| formula | case | functional | remark | result |
|---|---|---|---|---|
| vacuum-separated ZrO2 (100) slab containing 6 cation planes and constructed from the non-centrosymmetric orthorhombic structure (space group Pca2_1) | c as the polar axis, adsorbate-free 1×2 supercell of area 51 Å² containing 1 Sr_Zr and 1 V_O, dopants in the second cation layer from the surface | r2SCAN+rVV10 | not checked against measurements; includes a move of the O vacancy to the surface | solution energy (taking up rock-salt SrO and giving off monoclinic ZrO2) 0.682 eV per Sr; change on doping in the vacuum-level step (face near the dopants minus far face) -0.20 eV |
| vacuum-separated Hf0.5Zr0.5O2 (001) slab containing 6 cation planes and constructed from the non-centrosymmetric orthorhombic structure (space group Pca2_1) | polar axis c, Hf and Zr in alternate planes, 1×2 cell, with 2 × (OH⁻ added on the positive face and H⁺ added on the negative face), doped with 1 Sr for Hf and 1 O vacancy per 53 Å² cell, dopants in the outermost cation layer at the polarization's positive face | r2SCAN+rVV10 | not checked against measurements; includes a lasting rearrangement of the host | solution energy (taking up rock-salt SrO and giving off monoclinic HfO2) -1.259 eV per Sr |